First-principles data

orthorhombic Sc$_5$Hf [Amm2] was studied in r²SCAN, where its electronic density of states N(E$_F$) with SO coupling equals 1.10 per eV per atom and its atomization energy per atom with SOC equals 4.32 eV/atom.

tetragonal Ta$_2$CrPt$_9$ [P4/mmm] was studied in r²SCAN, where its nearest-neighbour Ta–Pt distance equals 2.70 Å, its d$_{NN}$(Pt–Pt) equals 2.77 Å and its nearest-neighbour Cr–Pt distance equals 2.80 Å.